First-principles data

* Sb in Ir at 750 K: r²SCAN Gibbs free energy of grain boundary segregation -1.021 eV, segregation energy at the most favorable site -1.280 eV, solute-induced volume change ΔV per solute atom 5.044 Å3
* rhodium containing dissolved palladium at 450 kelvin: r²SCAN Gibbs free energy of grain boundary segregation -0.259 eV, segregation energy at the most favorable site -0.415 eV, solute-induced volume change ΔV per solute atom 1.139 Å3